Computed values

DFT-LDA predicts that Ca-V codoped zincblende AlN with 4.17% and 2.08% of the cations replaced, respectively (stress-free, one quasi-random Al45Ca2VN48 cell) (remark: not checked against measurements) has a ΔE vs. wurtzite (B4) of 61.8 meV per formula unit.